4H-carborundum, interstitial Mo atom (Mo_i), 4H polytype, neutral, 1e20 defects/cm³, averaged over directions
functional: HSE06 (partly with r²SCAN force constants) + T-matrix and Boltzmann transport
remark: the same calculation in r2SCAN missed its lab check; from a small supercell, whose images affect the defect strongly
phonon thermal conductivity at 300 K with mean free paths limited to 20 nm by boundary scattering: 21.0 W/(m K)
phonon thermal conductivity at 300 K with mean free paths limited to 100 nm by boundary scattering: 39.3 W/(m K)
phonon thermal conductivity at 300 K with mean free paths limited to 1000 nm by boundary scattering: 67.4 W/(m K)

amorphous In-Ga-Zn oxide (In:Ga:Zn = 3:1:1), O atom (bonded to 2 In, 1 Ga and 1 Zn; 2.85 Å from the defect) (the higher in coupling of 2 such) at an O vacancy holding one H (charge -1; as H on metal; the missing O was bonded to 3 In; nearest metals In at 1.8 Å, In at 1.9 Å, In at 2.1 Å, Ga at 3.5 Å and In at 3.7 Å)
functional: HSE06 on r²SCAN geometries
remark: such values missed their lab check; a learned potential made the glass; it may ionize in a larger cell; metals trap two of the electrons, and in HSE06 such forms are almost never as stable as charge +1
C_Q (e²qQ/h) of ¹⁷O: 4.03 MHz

reaction of adsorbed NH3 with adsorbed O to form adsorbed NH2 and adsorbed OH on the Si-terminated (112) surface of MoSi2 in the tetragonal structure
functional: r²SCAN+rVV10//rev-vdW-DF2
remark: not checked against measurements
reaction energy for separately adsorbed reactants and products: -0.59 eV

AlN(10-10) fully covered with Al–NH2 and N–H groups (one adsorbate per top-layer Al or N), loss peak (mostly the N-H stretch of weakly hydrogen-bonded NH bonded to three Al) in the infrared difference spectrum (after less before, reacting groups only, field normal to the surface, 20 cm-1 line width) of the step N-H* + SiMe3(NMe2) → N-SiMe3* + HNMe2, 0.9 nm² cell
functional: r²SCAN+rVV10
remark: not checked against measurements; the product may have lower forms
IR intensity loss per cell (equivalent single line of the same peak height): 36 km/mol

CO2 adsorbed on Ir(111) already carrying 5.8 CO adsorbates per square nanometre, 1.03 nm² cell
functional: rev-vdW-DF2
remark: this method missed its lab check on clean surfaces
ΔE_ads (negative for stable adsorption): -0.22 eV
E_ads − E_ads(clean surface), positive if weaker: -0.05 eV

SiO2(101) (α-cristobalite, single SiOH: 4.9 nm⁻²), Zr atom (in C7H12NZr; bonded to H, N and 5 C, and to O of the surface) of the adsorbed product of the step O-Zr(C5H5)(NMe2)2* → O-ZrH(C5H5)(NMe2)* + MeN=CH2 (earlier: ZrCp(NMe2)3 binds at O-H and loses NMe2 as HNMe2), coverage 0.61 per nm²
functional: PBEsol ΔSCF on r²SCAN+rVV10 geometries
remark: not checked against measurements; the product may have lower forms; less sure for a transition metal in a compound
core-level Zr 3d5/2 binding-energy shift (relative to Zr bonded to 3 N and 5 C in gaseous ZrCp(NMe2)3): 1.16 eV

La-doped wurtzite Al0.75Sc0.25N with La on 16.7% of cation sites, (0001) film at -1% biaxial strain, one quasi-random Al28Sc12La8N48 cell, lowest unconstrained path found for polarization reversal in 48 formula units
functional: LDA
remark: not checked against measurements; the path passes a structure below both polar states; the saddle is unconfirmed
energy barrier for polarization reversal: 26.8 meV per formula unit

InGaZnO4 quenched into the amorphous state at 270 K ps⁻¹, H atom (neighbours Ga at 1.79 Å (which has 5 O), In at 1.97 Å (5 O); nearest O at 2.45 and 2.56 Å) at an O vacancy holding one H (charge 0; as H on metal; the missing O was bonded to 2 In and 1 Ga; nearest metals In at 2.0 Å, Zn at 2.2 Å, Zn at 2.6 Å, Zn at 2.7 Å and Ga at 2.9 Å)
functional: r2SCAN
remark: a learned potential made the glass; it may ionize in a larger cell
s-like net spin within the atom's PAW radius: 0.008 electrons

Nb(110) + 0.8 Cl nm⁻² (terrace), etch step *NbO + *Cl → NbOCl(g) (the Nb is an adatom, and takes Cl from the terrace), 1.23 nm² cell
functional: r²SCAN+rVV10
remark: not checked against measurements
reaction energy with the products still adsorbed: 0.30 eV
E_rxn to the adsorbed product (lowest-energy configuration found): 0.03 eV

one Re atom on a free-standing graphene monolayer with a divacancy and 4 substitutional N at its rim
functional: r²SCAN+rVV10
remark: this method missed its lab check; a second code binds it more weakly
E_bind at the most favourable binding site, free-atom reference, positive when bound: 7.16 eV
energy of the transition state for crossing the sheet, with the free atom as zero: -7.11 eV

N-Ga2Al dangling bond near the polar Al0.25Ga0.75N/Si3N4 interfaces, 0.9 Å into the Al0.25Ga0.75N from interface 2, the N face, (000-1), of Al0.25Ga0.75N against Si3N4, total charge 0, reaction: N• + H2 → N-H + H
functional: HSE06
remark: one path at one site in one model; the released atom ends up bonded, not free; an end point may not be fully relaxed; more than one step, with one saddle converged; not checked against measurements
apparent activation energy relative to the separated neutral dangling bond and gas-phase H2: 0.43 eV

the gas-phase oxidative addition CuCp + Si2H6 → Cu(SiH3)2Cp
functional: transition-state theory with Eckart tunneling on ωB97M-V//ωB97X-D3(BJ)
remark: this method missed its lab check on rates; in ωB97M-V at 300 °C it's limited by collisions, so only an upper bound; overstated, as the saddle lies below the reactants; may be far slower at low pressure
log10 of the high-pressure-limit rate constant (cm³ molecule⁻¹ s⁻¹) at 100 °C: -9.5
log10 of the high-pressure-limit rate constant (cm³ molecule⁻¹ s⁻¹) at 200 °C: -9.4
log10 of the high-pressure-limit rate constant (cm³ molecule⁻¹ s⁻¹) at 300 °C: -9.4
log10 of the high-pressure-limit rate constant (cm³ molecule⁻¹ s⁻¹) at 400 °C: -9.4